Sr2Au2Bi [P4/mbm] was studied in HSE06 (remark: doubtful: it includes the strain energy of another functional's geometry), where its ΔHf equals -0.74 eV atom⁻¹.